Computed values

Rb2Zn3Sn2S8 in C222, No. 21 by r²SCAN => bulk modulus 42 GPa
palladium dioxide (PdO2) in C2/m, No. 12 by r²SCAN => energy of formation -0.43 eV/atom
KS4 in C2, No. 5 by r2SCAN+rVV10 => mean surface energy of the equilibrium shape 0.17 J/m², share of the equilibrium shape on its main form of face 36 %, flatness of the equilibrium shape 1.15, formation energy of a 5 nm particle -0.435 eV per atom
Co3Ni4ZnGa4 in P3m1 by r²SCAN => volume 11.8 Å³/atom
NaPbLaRh6B7N7Te12 in P3, No. 143 by r2SCAN+rVV10 => energy of formation -0.87 eV/atom
Ba4Zn5As4O3 in Pmna, (310) surface by r²SCAN => adsorption energy of whole CH4 in r2SCAN -0.17 eV
Y2Pt2O7 in Fd-3m by TASK => calculated excess of the least direct gap over the band gap in TASK 0.37 eV
Cs5LaBi4Te10 in C2/m by HSE => calculated band gap 1.99 eV
Mn2FeRh4Sn in Pmmn, (001) surface by r²SCAN => work function 4.58 eV
Ba3SrSn2RuO10 in P4/nmm, No. 129, (001) surface plane by r²SCAN (remark: on (001), O next to Ba, H to O) => energy of H2O's fragments side by side in r2SCAN -1.04 eV
BaTbMgFeO5 in P4mm, No. 99 by HSE (remark: 4f moments left out) => largest atomic moment 3.78 μB, magnetisation 0.00 T, lead of parallel spins over the best other order -175 meV per magnetic atom
corundum-type Mg4Ta2O9 by HSE => calculated band gap 5.97 eV